Calculations on trigonal Mg2NbZr3C2 in P-3m1, trigonal (P3m1 order with 0% unlike pairs) with r²SCAN+SOC yield a formation enthalpy of -0.5 eV per atom.
Calculations on tetragonal CoRhCaP2 in I-4m2, tetragonal (at 12 GPa) with PBEsol yield a net spin moment of 0.0 μ_B/atom.